Calculated properties

PBEsol+SOC run on CsCl-type NpAs (Pm-3m), (110)-oriented surface, 9.7-Å-thick slab finished: average DOS within approximately ±0.2 eV of the Fermi level = 2.179 states/eV per atom, maximum spin magnetic moment on a single atom = 3.528 Bohr magnetons, largest orbital moment magnitude on any atom = 3.171 Bohr magnetons
PBEsol run on Hf₆CuTe₂, (10-10) film, ~13 Å thick, indexed on the ordered crystal's axes, outermost Hf replaced by Ti finished: mean NN distance = 2.747 angstrom, height difference Δz between the highest and lowest atoms = 10.94 angstrom, separation between a replacement atom and the closest atom in the rest of the thin film = 2.723 angstrom
BLYP run on TiW₂Mn (F-43m) (remark: doubtful: it includes the strain energy of another functional's geometry) finished: E_f = -0.05 eV atom⁻¹
PBEsol run on ScZrP2 (P4/mmm) finished: average DOS within approximately ±0.4 eV of the Fermi level = 0.330 states/eV per atom
LDA run on Ti₄SiC₂As (P-6m2), (11-20)-oriented surface, 4.6-Å-thick slab finished: E_vac − E_F = 3.80 eV
PBEsol run on TiSn₂ (Fddd), (010)-oriented surface, 9.7-Å-thick slab finished: average DOS within approximately ±0.2 eV of the Fermi level = 0.819 states/eV per atom
PBEsol run on KUF₆ (R-3), (11-20)-oriented surface, 3.8-Å-thick slab finished: ionization potential (IP) = 5.55 eV
r2SCAN run on Cr2Mn (P-3m1), (10-10) surface, 10.2 Å film finished: surface energy γ = 3.49 J/m²
HISS run on zincblende ZnPo, (110)-oriented surface, 6.7-Å-thick slab finished: calculated bandgap energy = 1.98 eV
PBEsol run on YCu₃Ga₂ (Cmmm), zinc dopant on a copper site (8-fold site), 1 out of 18 finished: substitution energy = -0.10 eV
EV93 run on YbAuIn (P-62m) (remark: doubtful) finished: average DOS within approximately ±0.2 eV of the Fermi level = 0.551 states/eV per atom
r2SCAN run on Hf₂MoPtSi₂ (Pmc2₁), germanium dopant on a silicon site (site 1 of 2), 1 out of 8 finished: substitution energy = 0.52 eV
SOGGA run on Y₂PtSi₃ (P6/mmm) finished: average DOS within approximately ±0.4 eV of the Fermi level = 0.340 states/eV per atom
OFR2 run on HfFe₂Al (Immm) finished: average DOS within approximately ±0.4 eV of the Fermi level = 0.991 states/eV per atom, spin polarization around the Fermi energy = -57.40 %, maximum spin magnetic moment on a single atom = 0.523 Bohr magnetons
HSE06 run on CsRbMg₂Bi₂ (P4mm) finished: calculated maximum bandgap in the neighbourhood of the Fermi energy = 0.910 eV, calculated energy gap between occupied and unoccupied states = 0.910 eV
HSE06 run on BaCaSn2O6 (Pmn21) finished: calculated maximum bandgap in the neighbourhood of the Fermi energy = 3.418 eV, calculated energy gap between occupied and unoccupied states = 3.418 eV